[r²SCAN+D4, from the Fermi surface] Bi3Sb4 [R-3m]: ⟨ħω_p⟩ = 10.01 eV
[DFT-HSE06] WBeO₄ [#141]: formation energy from the elements = -2.25 eV atom⁻¹
[r²SCAN+rVV10] ordered Zr₀.₅Ti₀.₅O₂ [#4], (111) facet: surface energy σ = 1.45 J/m^2
[DFT-r2SCAN] Zn₄MgCa₂ON₄ [#11]: K0 = 132 GPa
[r²SCAN+U] W₂IrBa₄LiO₁₂ [#123]: ρ = 8.19 g/cc, decomposition energy (negative if stable) = 27 meV per atom
[Boltzmann equation in r²SCAN+rVV10] BiMnCs [#129], temperature: 300: average relative linewidth ⟨Γ/ω⟩ at 300 K from the r2SCAN phonon Boltzmann equation = 1.27 %, r2SCAN BTE coherent share of κ_lat at 300 K = 1.75 %
[r²SCANh] ordered K₀.₈₇₅Na₀.₁₂₅NbO₂F₂ [#1]: calculated Eg = 4.33 eV
[DFT-HSE06] Ga₅La₃O₁₂ [#6]: average volume per atom = 11.8 Å³ per atom